Simulation summary

r²SCAN predicts that Zr<sub>8</sub>Co<sub>2</sub>FeNi [P422] has a formation enthalpy of -0.15 eV per atom.